Simulation summary

According to RPBE on rescaled r2SCAN geometries, an extra H atom in amorphous Ta75Si25 (in one cell, at the highest saddle of the easiest endless path, with nearby atoms Ta 1.84, Ta 1.86, Ta 1.86 Å away, without zero-point energy) (remark: the same calculation in r2SCAN missed its lab check on diffusion barriers; for H in metallic glasses such barriers are mostly above the measured ones; a learned potential made the glass) has a per-atom activation energy of the permeation coefficient with H2 gas as the reference state of 0.29 eV and a diffusivity activation energy (Ea) of 0.60 eV.

According to PBEsol ΔSCF on r2SCAN+rVV10 geometries, a surface O atom (bonded to 3 Zn; 2.7 Å below the adsorbate-free surface's top heavy atom) beside intact adsorbed iPrOH on fluorinated wurtzite-phase ZnO(10-10) carrying 11.9 F/nm² (coverage 0.75 per nm²) (remark: its lab check passed, but had no case like this; the surface is metastable, as it has a lower form; a bond of the surface opens) has an O 1s binding energy (referenced to the vacuum level of the adsorbate-free surface, calibrated to one measured line) of 536.62 eV and an oxygen 1s core-electron binding energy shift (ΔCEBE) from the same level in the substrate of -0.57 eV.

At the r²SCAN level, Li on a lattice site in C (space group Fd-3m) (net spin 3 μB at charge 0 and 2 μB at charge -1) (remark: the spin is unsure) shows a ΔQ in the one-dimensional configuration coordinate diagram (0/-1) of 0.48 amu^½ Å and a largest atom displacement on changing charge state, 0/-1 of 0.11 Å.

At the r²SCAN level, substitutional Al on the Si sublattice at the (211) twin boundary in C11b MoSi2 (substituting for Si 1.2 Å from the boundary plane, one solute atom per 0.85 nm²) (remark: not checked against measurements) shows an impurity segregation energy with respect to a substitutional lattice site in bulk MoSi2 (negative if bound) of -0.02 eV.

At the r2SCAN on r2SCAN+rVV10 geometries level, the reaction Ga-O + H2S → Ga-SH + H-O of one molecule with one Ga-O bond in non-crystalline Ga2O3 (at one 1.85 Å bond picked as typical, with the attacked Ga bonded to 5 O, and the leaving O to 2 Ga at an angle of 126° to the bond) (remark: the same calculation in r2SCAN+rVV10 missed its lab check on reaction energies; a learned potential made the glass; other bonds change too; the search is unsure in glasses with a metal; the attacked bond doesn't fully break) shows a ΔE_rxn (vs. free molecule + empty glass, negative = favourable) of 1.14 eV.

According to r2SCAN+rVV10, orthorhombic Pca2_1 Hf0.5Zr0.5O2 with Al and Sc on 3.12% and 3.12% of the cation sites and compensating V_O on 1.56% of the O sites (stress-free, one quasi-random Hf15Zr15AlScO63 cell, uniform polarization reversal with the polar and spacer layers swapping roles) (remark: another path to the same state is lower) has a transition-state volume per cation of 35.55 Å3 and a theoretical E_gap (at the transition state) of 4.32 eV.

According to DD-PBE0 on HSE06 geometries, a Mo substitutional on In adjacent to a Ga substitutional on In in bixbyite In2O3 (space group Ia-3) (charge +2, spin 1/2, on the In site with 6 O at a mean 2.19 Å and the In site with 6 O at a mean 2.19 Å, about C1 symmetry) has a total spin population on the Ga atoms of 0.00 electrons, a total spin population on the In atoms of 0.03 electrons, a total spin population on the Mo atoms of 0.82 electrons and a total spin population on the O atoms of 0.15 electrons.

According to r2SCAN+rVV10, a ferroelectric Pca2_1 Hf0.5Zr0.5O2(001) film sandwiched between Mo(110) electrodes under short-circuit conditions (8 cation planes thick, ordered alloy, bcc Mo strained to fit the film, abrupt single-domain model, polarization counted from cubic fluorite, with Zr in place of all the outermost cations at its top interface, polarized toward the top interface) (remark: not checked against measurements) has a P⊥ (E = 0, mid-film structure, vs. cubic fluorite) of 59.3 μC cm⁻², a D at the film center of 60.6 μC cm⁻², a relative change in out-of-plane lattice spacing from bulk to film center at the same in-plane lattice of -0.3 % and a mean cation–anion relative polar displacement along the plane normal in the bulk of 0.29 Å.

According to rev-vdW-DF2, the reaction Ni(CH2CHCH2)2* → Ni(CH2CHCH2)* + CH2CHCH2* on Si-terminated NiSi2(111) whose surface already holds 2.6 N(CH3)2 per nm² (1.15 nm² cell) (remark: this method missed its lab check on clean surfaces' barriers) has an Ea from the adsorbed reactant of 0.31 eV, a transition-state level on the energy profile, with the gas-phase reactant as zero of -1.82 eV and a transition-state destabilisation relative to the clean surface, both energies referenced to the gas (positive = less stable) of 0.91 eV.

According to HSE06 on r2SCAN geometries, a Ga atom (neighbours O at 1.84 and 1.88 Å; H at 1.56 and 1.67 Å; nearest metal Zn at 2.93 Å; 1.55 Å from the defect) at an O vacancy holding two H (charge 0; as two H on metals; the missing O was bonded to 1 In, 1 Ga and 2 Zn; nearest metals Ga at 1.6 Å, Zn at 1.9 Å, In at 2.5 Å, Zn at 2.7 Å and Zn at 3.4 Å) in amorphous In-Ga-Zn-O (In:Ga:Zn = 4:2:3) (remark: such values missed their lab check; a learned potential made the glass) has a nuclear quadrupole coupling constant C_Q of ⁷¹Ga of -22.2 MHz and an asymmetry ηQ of the quadrupole coupling tensor of 0.08.

At the r2SCAN+rVV10//rev-vdW-DF2 level, an adlayer of NH3 on Al/Cu-terminated η2-CuAl(001) (axes b < c < a) (1.23 nm² cell) (remark: not checked against measurements) shows an average adsorption energy per adsorbate at a coverage of 0.8 nm⁻² (negative if bound) of -1.26 eV, an average adsorption energy per adsorbate at a coverage of 4.1 nm⁻² (negative if bound) of -1.00 eV, an average adsorption energy per adsorbate at a coverage of 5.7 nm⁻² (negative if bound) of -0.81 eV and an average adsorption energy per adsorbate at a coverage of 6.5 nm⁻² (negative if bound) of -0.72 eV.

According to LC-ωPBE-D3(BJ)/SMD//B3LYP-D4, the aqueous cleavage of the Si-O bond of Si(OH)2F-OSi(OH)3 (a cluster model of SiO2) by H3PO4 (6 further explicit waters, etchant at 1 mol/L, an alternative to the lowest path found, associative path) (remark: this method missed its lab check) has a largest free energy barrier at 25 °C measured from the reactants or any preceding minimum of 51.8 kJ/mol.